Simulation summary

Crystal  System  Method  Remark  log₁₀ of the uptake-rate ratio of oxidized TiN to HfO2 at 150 °C  log₁₀ of the uptake-rate ratio of oxidized TiN to HfO2 at 250 °C  log₁₀ of the uptake-rate ratio of oxidized TiN to HfO2 at 350 °C
TiN(111) having a complete layer of O at the next N positions with H on one O in three, as against amorphous HfO2 with 6.7 OH/nm²  initial uptake of tetrakis(dimethylamido)hafnium with no inhibitor, precursor pressure at the surface 10 Pa  transition-state theory on rev-vdW-DF2//r2SCAN+rVV10 (no better than guessing on published processes)  this method missed its lab check on sticking probabilities; first steps on ideal surfaces, not a film's selectivity; one patch of a glass that a learned potential made; this approach missed its lab check on selectivity; uptake on oxidised TiN may be too high  0.0  0.0  0.2